DFT results

The reaction Ru(PhEt)(Et-chd) → Ru(PhEt)* + Et-chd (Ru(PhEt)(Et-chd) = (1-ethyl-1,4-cyclohexadiene)(ethylbenzene)ruthenium) at a full inhibitor layer of bis(dimethylamino)dimethylsilane (bound by SiMe2(NMe2)2 + H* → SiC4H12N* + C2H7N; 2.1 per nm²), less one molecule per cell, on amorphous SiO2 film surface with an areal OH density of 4.1/nm² (1.45 nm² cell, gas at 10 Pa) was studied in transition-state theory on optB88-vdW//r²SCAN+rVV10 (remark: not checked against measurements; from a constrained structure, not a true saddle; one patch of a glass that a learned potential made; the constraint may raise the top; the products lie above the transition state; the reference layer relaxed to a lower form; the slab has a lower form; with estimated vibrations), where its common logarithm of the forward reaction rate coefficient (per second, from the adsorbed state) at 250 °C equals -16.2.
An O atom (bonded to 1 In, 1 Ga and 2 Zn at 1.85 to 2.35 Å) in amorphous InGaZnO4 (defect-free, quenched sample 3) was studied in r2SCAN meta-GGA (remark: such values missed their lab check; a learned potential made the glass), where its ¹⁷O NMR quadrupolar coupling parameter C_Q equals -2.83 MHz and its EFG tensor asymmetry equals 0.03.
the reaction Ru(tmm)(CO)3* → Ru(CH2C(CH)CH2)(CO)3* + H* on Ru(0001) precovered with 3.1 tmm per nm² (1.59 nm² cell, tmm: trimethylenemethane) was studied in RPBE//rev-vdW-DF2 (remark: the reactant is unbound in this method, so this means little), where its Ea from the adsorbed reactant equals 3.53 eV.
Within r²SCAN+rVV10, a C atom (in C2H7N, which has no bond to the surface; bonded to 3 H and N; one of 2 alike) of reacted Hf(NMe2)4 (split into C6H18HfN3 (on Hf and O) and C2H7N (with H from the slab, with no bond to the surface)) on HfO2(-111) (monoclinic, hydroxylated, 2.3 terminal OH nm⁻² + 2.3 bridging OH nm⁻²) (coverage 0.76 per nm²) (remark: other products may be lower) is found to have a distance from C to its nearest bonded H neighbour of 1.09 Å, a longest C–H bond length of 1.10 Å, a C–N bond length of 1.45 Å and a height along the surface normal, measured from the adsorbate-free slab's topmost heavy atom of 2.0 Å.
Within r2SCAN meta-GGA, Si in Fd-3m, cubic (in tension along [221], other stresses relaxed) is found to have a lowest vibrational frequency of a small supercell strained 20% in tension (rigid translations removed, imaginary shown as negative) of 3.71 THz.